Crystal & Symmetry & Case & Method & Remark & Result \\
\hline
cubic ordered Mg$_{0.75}$Hg$_{0.25}$Te & P$\bar{4}$3m & magnesium vacancy & r²SCAN+rVV10 with HSE06 band edges & further charges may be stable & no. of unpaired e⁻ (charge +2) 0.00; no. of unpaired e⁻ (charge 0) 0.00; no. of unpaired e⁻ (charge -1) 1; no. of unpaired e⁻ (charge -2) 0.00 \\
orthorhombic SrS$_{3}$ & Aea2 & fluorine on the sulfur site, 8b position, fractional coordinates 0.14, 0.17, 0.64 & r²SCAN+rVV10 with HSE06 band edges & further charges may be stable & no. of unpaired e⁻ (charge 0) 1; no. of unpaired e⁻ (charge -1) 0.00 \\
rhombohedral BiI$_{3}$ & - & tellurium on the iodine site & r²SCAN+rVV10 with HSE06 band edges & - & no. of unpaired e⁻ (charge +3) 0.00; no. of unpaired e⁻ (charge +1) 0.00; no. of unpaired e⁻ (charge 0) 1; no. of unpaired e⁻ (charge -1) 0.00 \\
triclinic Y$_{4}$Hf$_{3}$O$_{12}$ & P$\bar{1}$ & magnesium on the yttrium site, site multiplicity 2, Wyckoff letter i, coordinates 0.11, 0.13, 0.4 & r²SCAN with HSE06 band edges & - & no. of unpaired e⁻ (charge +1) 0.00; no. of unpaired e⁻ (charge 0) 1; no. of unpaired e⁻ (charge -1) 0.00 \\
ZnGa2O4 & Imma & Zn on Ga's site, site 4e at 0 0.25 0.63 & r²SCAN with HSE06 band edges & further charges may be stable & no. of unpaired e⁻ (charge 0) 1; no. of unpaired e⁻ (charge -1) 0.00 \\
trigonal BiSnSbO$_{6}$ & P$\bar{3}$1c & tin vacancy & r²SCAN with HSE06 band edges & further charges may be stable & no. of unpaired e⁻ (charge +1) 1; no. of unpaired e⁻ (charge -1) 1; no. of unpaired e⁻ (charge -2) 0.00; no. of unpaired e⁻ (charge -3) 1; no. of unpaired e⁻ (charge -4) 0.00 \\
monoclinic Pb$_{4}$O(BO$_{3}$)(PO$_{4}$) & P2$_{1}$/c & boron vacancy & r²SCAN with HSE06 band edges & - & no. of unpaired e⁻ (charge +2) 1; no. of unpaired e⁻ (charge +1) 0.00; no. of unpaired e⁻ (charge -1) 0.00; no. of unpaired e⁻ (charge -3) 0.00 \\
hexagonal Ca$_{3}$SbBO$_{3}$ & P6$_{3}$/mmc & oxygen vacancy & r²SCAN with HSE06 band edges & - & no. of unpaired e⁻ (charge +2) 0.00; no. of unpaired e⁻ (charge +1) 1; no. of unpaired e⁻ (charge 0) 0.00 \\
rhombohedral ZnInGaO$_{4}$ & R3m & sodium on the indium site & r²SCAN with HSE06 band edges & further charges may be stable & no. of unpaired e⁻ (charge 0) 0.00; no. of unpaired e⁻ (charge -1) 1; no. of unpaired e⁻ (charge -2) 0.00 \\
tetragonal Cd$_{2}$SnGeP$_{4}$ & I$\bar{4}$ & antimony on the tin site & r²SCAN with HSE06 band edges & - & no. of unpaired e⁻ (charge +1) 0.00; no. of unpaired e⁻ (charge 0) 1 \\
monoclinic ZrSnF$_{6}$ & P2/c & tin self-interstitial & r²SCAN+rVV10 with HSE06 band edges & further charges may be stable & no. of unpaired e⁻ (charge +4) 0.00; no. of unpaired e⁻ (charge +2) 0.00; no. of unpaired e⁻ (charge 0) 0.00; no. of unpaired e⁻ (charge -1) 1; no. of unpaired e⁻ (charge -2) 0.00 \\
monoclinic HfO$_{2}$ & P2$_{1}$/c & magnesium at an interstitial site & r²SCAN with HSE06 band edges & further charges may be stable & no. of unpaired e⁻ (charge +2) 0.00; no. of unpaired e⁻ (charge +1) 1 \\
h-BN & P6$_{3}$/mmc & nitrogen vacancy & r²SCAN+rVV10 with HSE06 band edges & The perfect crystal gains by a distortion that a defect or a carrier set off in another calculation, so it is probably unstable at 0 K, and these numbers are for the undistorted form & no. of unpaired e⁻ (charge +1) 0.00; no. of unpaired e⁻ (charge 0) 1; no. of unpaired e⁻ (charge -1) 0.00 \\
HgGa4As4Se & R3m & As on Se's site & r²SCAN+rVV10 with HSE06 band edges & - & no. of unpaired e⁻ (charge 0) 1; no. of unpaired e⁻ (charge -1) 0.00 \\
rhombohedral Sc$_{6}$WO$_{12}$ & R$\bar{3}$ & magnesium on the scandium site & r²SCAN with HSE06 band edges & further charges may be stable & no. of unpaired e⁻ (charge +2) 1; no. of unpaired e⁻ (charge +1) 0.00; no. of unpaired e⁻ (charge -1) 0.00 \\
wurtzite ZnO & P63mc & interstitial As & r²SCAN with HSE06 band edges & further charges may be stable & no. of unpaired e⁻ (charge +3) 0.00; no. of unpaired e⁻ (charge +1) 0.00; no. of unpaired e⁻ (charge 0) 1 \\